One H2 molecule in porous organosilicate glass (SiCOH) with two methyl groups to three Si (modelled as Si27C18O45H54) (at one cell's bottleneck, centred 1.94 Å from the nearest atom of the undisturbed glass, closest contact H to H 2.32 Å, at the transition state) was studied in r²SCAN+rVV10 (remark: the glass is a bond-switching model; one of the path's saddles is unconfirmed, so the barrier may be too low), where its Bader charge of the molecule equals 0.00 e, its bond length in the molecule equals 0.744 Å, its largest displacement of an atom of the glass equals 0.52 Å and its strain energy of the glass equals 0.03 eV. Within r²SCAN+rVV10, one NH3 molecule in amorphous SiO₂ (densified) (at one cell's bottleneck, in a ring of 6 Si and 6 O atoms, centred 2.05 Å from the nearest atom of the undisturbed glass, closest contact H to O 1.70 Å, at the transition state) (remark: the glass is a bond-switching model; a lower path may be missing) is found to have a Bader charge of the molecule of -0.01 e, a longest bond length in the molecule of 1.022 Å, a largest displacement of an atom of the glass of 0.39 Å and a strain energy of the glass of 2.02 eV.